DFT results

orthorhombic TiW<sub>2</sub> (space group Cmme) by r2SCAN → electronic DOS in a window of about ±0.2 eV centered on the Fermi energy 1.003 states/eV per atom, direction-averaged Drude plasma frequency 5.032 eV, bulk resistivity × MFP, directional mean 9.062 10⁻¹⁶ Ω m²
tetragonal Mg<sub>4</sub>PtCu (space group I422) by BEEF-vdW (remark: doubtful) → electronic DOS in a window of about ±0.2 eV centered on the Fermi energy 0.446 states/eV per atom